First-principles data

At the PET-OMat-S (machine-learned potential) level, Pb3STe2 [I4/mmm] (ordered I4mm structure) shows an energy relative to the I4/mmm ordering of 0.000 meV per atom.
According to vdW-DF-cx, Hf3CN2 [Cmcm] (remark: doubtful: it includes the strain energy of another functional's geometry) has an energy relative to the I4/mmm ordering of -5.111 meV per atom.
According to TPSS, Zr2NbN3 [Cmcm] (remark: doubtful: it includes the strain energy of another functional's geometry) has an energy relative to the I4/mmm ordering of 3.388 meV per atom.
According to optB86b-vdW, ordered PbS0.75Se0.25 [Cmmm] (remark: doubtful: it includes the strain energy of another functional's geometry) has an energy relative to the I4/mmm ordering of -2.505 meV per atom.
At the PW91 level, YSc2InN4 [Cccm] (remark: doubtful: it includes the strain energy of another functional's geometry) shows an energy relative to the I4/mmm ordering of -30.49 meV per atom.
According to GFN1-xTB (tight binding), CoNi2Si6 [Cmmm] has an energy relative to the I4/mmm ordering of -0.825 meV per atom.
At the r²SCAN level, ZnCd2F2Br4 [P4/mmm] shows an energy relative to the I4/mmm ordering of -30.43 meV per atom.
At the PBE level, Co2NiSi6 [Cmmm] (remark: doubtful: it includes the strain energy of another functional's geometry) shows an energy relative to the I4/mmm ordering of -2.836 meV per atom.
At the MS2 level, ZrTi2N3 [Cmmm] (remark: doubtful: it includes the strain energy of another functional's geometry) shows an energy relative to the I4/mmm ordering of 7.346 meV per atom.
At the PET-OMAD-S (machine-learned potential) level, Zr2Ag [Cmcm] shows an energy relative to the I4/mmm ordering of 91.04 meV per atom.
According to r²SCAN+rVV10, SnCd2F6 [Cmcm] (remark: doubtful: it includes the strain energy of another functional's geometry) has an energy relative to the I4/mmm ordering of -2.579 meV per atom.
According to r²SCAN, ordered Sc0.75Al0.25N [P2/c] (remark: doubtful: it includes the strain energy of another functional's geometry) has an energy relative to the I4/mmm ordering of -24.77 meV per atom.